Simulation summary

YNi4Cu [#191], (0001) slab
functional: RPBE
remark: on the Ni side of (0001), nearest to Ni
barrier to splitting adsorbed N2 in RPBE: 2.85 eV
barrier to splitting gaseous N2 in RPBE: 2.54 eV
energy of N2's fragments side by side in RPBE: 1.21 eV
transition-state energy for splitting N2 in RPBE: 2.54 eV

Tb2Pd2Pb [#127], (201) slab
functional: RPBE
barrier to splitting adsorbed N2 in RPBE: 1.84 eV
barrier to splitting gaseous N2 in RPBE: 1.67 eV
transition-state energy for splitting N2 in RPBE: 1.67 eV
adsorption energy of whole N2 in RPBE: -0.17 eV

Ho2Mo2C3 [#12], (31-1) slab
functional: RPBE
barrier to splitting adsorbed N2 in RPBE: 1.51 eV
barrier to splitting gaseous N2 in RPBE: 0.78 eV
energy of N2's fragments side by side in RPBE: -0.70 eV
transition-state energy for splitting N2 in RPBE: 0.78 eV
adsorption energy of whole N2 in RPBE: -0.72 eV

Nd2Ru2SnC [#71], (001) slab
functional: RPBE
barrier to splitting adsorbed N2 in RPBE: 1.65 eV
barrier to splitting gaseous N2 in RPBE: 1.17 eV
energy of N2's fragments side by side in RPBE: 0.92 eV
transition-state energy for splitting N2 in RPBE: 1.17 eV
adsorption energy of whole N2 in RPBE: -0.48 eV

NdNiGa2 [#65], (131) slab
functional: RPBE
barrier to splitting adsorbed N2 in RPBE: 1.61 eV
barrier to splitting gaseous N2 in RPBE: 1.19 eV
energy of N2's fragments side by side in RPBE: -0.71 eV
transition-state energy for splitting N2 in RPBE: 1.19 eV
adsorption energy of whole N2 in RPBE: -0.42 eV

NdZnGa [#186], (0001) slab
functional: RPBE
remark: on the Nd side of (0001), nearest to Ga and Nd
barrier to splitting adsorbed N2 in RPBE: 1.16 eV
transition-state energy for splitting N2 in RPBE: -0.57 eV
energy of N2's fragments side by side in RPBE: -3.03 eV